3C-SiC, substitutional copper impurity at the carbon site (Cu_{C}), charge +2, 1 unpaired electron, no free-carrier scattering, 1e20 defects/cm³ / r²SCAN + T-matrix and Boltzmann transport (remark: this method missed its lab check on dopants that give free carriers; the defect's scattering is probably a little low; leaves out scattering by the defect's spin or reorientation; rough, as its electronic state depends on the k-points) / average rate of phonon scattering by defects at 2 THz 6.7 ns⁻¹ / average rate of phonon scattering by defects at 3 THz 240 ns⁻¹ / average rate of phonon scattering by defects at 4 THz 270 ns⁻¹ / average rate of phonon scattering by defects at 6 THz 190 ns⁻¹ / average rate of phonon scattering by defects at 8 THz 170 ns⁻¹ / average rate of phonon scattering by defects at 12 THz 150 ns⁻¹
transition state for the gas-phase protolysis reaction Si(OCH3)3(OH) + H2O → Si(OCH3)2(OH)2 + CH3OH, singlet path / ωB97X-D3(BJ) / forming H–O bond length 1.13 Å / Mayer bond order (MBO) of the H–O bond being formed 0.56
Zr (P63/mmc), iridium interstitial migration / r2SCAN / μ(Ir) at the transition state 0 Bohr magnetons / relaxation volume at the saddle point 19.1 Å3 / minimum Ir-Zr distance at the transition state 2.48 Å
amorphous InGaZnO_x (In/Ga/Zn molar ratio 3/2/1), In atom (bonded to 6 O at 2.10 to 2.34 Å), defect-free, quenched sample 8 / r²SCAN with semicore states (remark: such values missed their lab check, which had only other elements; a learned potential made the glass) / ¹¹⁵In NQCC (C_Q) 195 MHz